crystal & space group & case & method & mean electron mass [m_e] \\
\hline
cubic perovskite PbSnO3 & - & - & PBE+U & 0.23 \\
HfC & R3m & - & DFT (PBEsol) & 0.42 \\
Cd2 Mg2 Se1 Te3 & #5 & -1.5% biaxial (001) strain at constant perpendicular cell length & PW91 & 0.14 \\
Ag1 C1 Li1 Se3 & #9 & - & DFT (PBEsol) & 1.82 \\